Q: What does r2SCAN give for an interstitial H atom at the Σ5 (210)[001] symmetric tilt boundary of fluorite-structured NiSi2 (most stable interstitial site, one solute atom per 1.30 nm²) (remark: not checked against measurements)?
A: The segregation energy relative to an interstitial site in bulk NiSi2 (negative = favourable) is -1.38 eV.